Simulation summary

Within r²SCAN, Ti3Co2Al3 [P-62m, #189] is found to have a lattice constant a of 6.735 Å, a lattice constant c of 2.948 Å, a density of 4.911 g/cm³, a mean distance to the nearest neighbour of 2.552 Å and a shortest distance between two atoms of 2.496 Å.
Within GGA-PBEsol, manganese incorporated on the iron sublattice in FeIr5 [P4/mmm, #123] (substituted fraction x = 1/8) is found to have a lattice constant a of 2.696 Å, a lattice constant c of 11.19 Å, a mean distance from the doped site to its 12 nearest neighbours of 2.619 Å and a change in volume per atom of 0.047 %.
MgY2O4 [Imma, #74] was studied in GGA-PBEsol, where its lattice constant a equals 6.514 Å, its lattice constant b equals 6.642 Å and its lattice constant c equals 8.945 Å.
ZrTa5Mo6 [Immm] was studied in r²SCAN, where its lattice constant a equals 4.570 Å, its lattice constant b equals 6.475 Å, its lattice constant c equals 13.71 Å, its density equals 12.87 g/cm³, its mean distance to the nearest neighbour equals 2.771 Å and its shortest distance between two atoms equals 2.754 Å.
Within GGA-PBEsol, iron incorporated on the vanadium sublattice in Zr2VCN2 [P3m1, #156] (substituted fraction x = 1/4) is found to have a lattice constant a of 3.181 Å, a lattice constant c of 7.509 Å, a mean distance from the doped site to its 6 nearest neighbours of 2.183 Å and a change in volume per atom of 0.754 %.
Within r²SCAN, N substituting for O (6-fold site) in tetragonal SrTiO3 [I4/mcm] (1 in 24) is found to have a lattice constant a of 5.523 Å, a lattice constant c of 7.859 Å, a mean distance from the doped site to its 2 nearest neighbours of 1.957 Å and a change in volume per atom of 0.590 %.
anatase-type SnO2 was studied in r²SCAN, where its lattice constant a equals 4.005 Å and its lattice constant c equals 10.23 Å.
Within r²SCAN, Ti5VIr6 [Immm, #71] is found to have a lattice constant a of 4.148 Å, a lattice constant b of 6.969 Å, a lattice constant c of 12.22 Å, a density of 13.58 g/cm³, a mean distance to the nearest neighbour of 2.608 Å and a shortest distance between two atoms of 2.578 Å.
Ge substituting for Sn in Rh7Sn [Fm-3m] (1 in 4) was studied in r²SCAN, where its lattice constant a equals 7.690 Å, its mean distance from the doped site to its 12 nearest neighbours equals 2.676 Å and its change in volume per atom equals -1.091 %.
Indium incorporated on the mercury sublattice (site 2 of 2) in ordered Cd0.2Hg0.8Te [I-4m2, #119] (dopant: In, 12.5%) was studied in GGA-PBEsol, where its lattice constant a equals 4.636 Å, its lattice constant c equals 32.62 Å, its mean distance from the doped site to its 4 nearest neighbours equals 2.855 Å and its change in volume per atom equals 1.438 %.
Hydrogen incorporated on the oxygen sublattice in CaZrTeO6 [P312, #149] (substituted fraction x = 1/18) was studied in HSE, where its lattice constant a equals 5.413 Å, its lattice constant c equals 4.972 Å, its mean distance from the doped site to its 2 nearest neighbours equals 2.122 Å and its change in volume per atom equals 1.283 %.
InSb2O4Br [P4/mmm, #123] was studied in r²SCAN, where its lattice constant a equals 3.735 Å and its lattice constant c equals 9.077 Å.